Simulation summary

Q: What does r²SCAN give for Ca1 Cu1 Ir1 (Imma)?
A: The Vzz(Ca) is -1.41 ×10²¹ V/m², the Ca quadrupolar asymmetry parameter ηQ is 0.91, the Ca NQCC (absolute value) is 1.39 MHz, the highest nuclear quadrupole resonance frequency of calcium is 0.271 MHz, the Vzz(Cu) is -6.64 ×10²¹ V/m² and the Cu quadrupolar asymmetry parameter ηQ is 0.04.

Q: What does HSE06 give for Ag1 La2 S4 (P2₁/c)?
A: The theoretical min. direct gap is 2.81 eV and the theoretical band gap with SOC is 2.68 eV.